First-principles data

Compound; System; Theory; Remark; Result
a free-standing (001) film of 6 cation layers cut from polar orthorhombic (Pca21) Hf0.5Zr0.5O2; polar axis c, Hf and Zr in alternate planes, with 2 H2O taken up on each face and 1 × (H⁺ taken off on the positive face and H⁺ added on the negative face) per 26 Å² cell; HSE06 on r2SCAN+rVV10 geometries; "not checked against measurements; rough, as the bare film leaves this phase"; cumulative H2O adsorption energy per cell on the initially bare film (negative if energetically favoured) -5.023 eV
Ga-Zn-O in the amorphous phase (Ga:Zn at. ratio 1:2); "Zn atom (bonded to 4 O; 3.42 Å from the defect) at interstitial H (charge -1; as H on metal; nearest metals Ga at 1.6 Å, Zn at 1.8 Å, Zn at 2.8 Å, Ga at 2.9 Å and Ga at 2.9 Å)"; HSE06 on r2SCAN geometries; "such values missed their lab check; a learned potential made the glass; usually not the lowest form at this charge"; ⁶⁷Zn quadrupole coupling C_Q (eQV_zz/h) -16.9 MHz
2H-phase WSe2 (P63/mmc) with 3.12% V-for-W substitution (dopant concentration 5.0×10²⁰ cm⁻³); layered bulk crystal, periodic neutral dopants, pristine r2SCAN+rVV10 cell, no SOC; LAK on r2SCAN+rVV10 geometries; not checked against measurements; "band velocity renormalization v/v_undoped at the Fermi surface (corrected for Brillouin-zone folding) 0.94; unfolded-band spectral weight at kF 76 %; V character of the band at the Fermi surface 13 %; percentage contribution of the replaced atom to the undoped band at the Fermi level 2.3 %"
isolated system of one neutral argon atom and one neutral iodine atom; lowest potential curve found, separated-atom asymptote set to zero; scalar-relativistic CCSD(T); not checked against measurements; "interatomic potential energy U(r) at r = 1.5 Å 29.36 eV; interatomic potential energy U(r) at r = 1.6 Å 21.00 eV; interatomic potential energy U(r) at r = 1.8 Å 11.09 eV; interatomic potential energy U(r) at r = 2 Å 5.821 eV; interatomic potential energy U(r) at r = 2.2 Å 3.010 eV; interatomic potential energy U(r) at r = 2.4 Å 1.525 eV"